Simulation summary

trigonal LaHfTaO6 (P-31c, #163) by r2SCAN → distance to the next valence band 0.02 eV